Calculated properties

Al7BN8 (space group Cm), interstitial arsenic atom (As_i)
functional: DD-RSH-CAM
emission linewidth at room temperature for hole capture by the 0 charge state: 0.73 eV